## Cl-covered Si(111), reaction H2(g) + Cl* → H* + HCl(g) (exchange with a surface group; the two bonds swap partners) at a surface Si atom, 1.15 nm² cell
HSE06-D3(BJ)//r²SCAN+rVV10 results
remark: not checked against measurements
binding energy before reaction (negative if bound): -0.04 eV
ΔE_rxn from the separated reactants to the separated products: 0.71 eV
ΔE_rxn from the separated reactants to the adsorbed products, prior to desorption: 0.52 eV
desorption energy of the gaseous product: 0.19 eV